YNi3B2 (P6/mmm) / PBEsol / volume 10.9 Å³ per atom
Ta-Cu compound TaCu2 (I4/mmm, tetragonal) / PBEsol (remark: without LO-TO splitting) / highest zone-center phonon 231 cm⁻¹
Mg4CdHgTe6 (magnesium cadmium mercury telluride) (P1, triclinic) / r2SCAN / electron effective mass 0.19 electron masses
RbCrSe2 (rubidium chromium selenide) (R-3m, rhombohedral), up-down-up-down spin configuration / r2SCAN / largest spin moment on one atom 2.879 μB / energy relative to the parallel start 59.77 meV per Cr atom
CuNb2O6 (copper niobium oxide) (C2/m, monoclinic) / PBEsol (remark: not the ground state; doubtful: the gap is so narrow that the bands may be inverted) / hole mass (harmonic mean over directions) 1.365 m_e
Sc3Sb2Te (P63/mmc, hexagonal) / MACE-MPA-0 (machine-learned potential) / bulk modulus 63 GPa
Cs2La2SSe3 (P3m1, trigonal) / r2SCAN / formation energy -2.12 eV per atom
Ti2Ag2CoCuAl2 (P-4m2, tetragonal) / PBEsol+SOC / magnetic moment 0.04 μB per atom
Al2GaTe3 (aluminum gallium telluride) (C2/m, monoclinic) / rev-vdW-DF2 / formation energy -0.37 eV per atom
ScAs (scandium arsenide) (P63/mmc, hexagonal) / PBEsol / formation energy -1.32 eV per atom; vs experiment: ScAs (NaCl type, Fm-3m): formation enthalpy = -272.7 kJ/mol, or -1.413 eV/atom (298 K)
Ir-Cu-Al compound Ir5CuAl4 (P4/mmm, tetragonal) / optB88-vdW / density of states within about 0.2 eV of the Fermi level 0.262 states/eV per atom
Zr5S6Te4 (P3m1) / LDA / density of states within about 0.4 eV of the Fermi level 0.319 states/eV per atom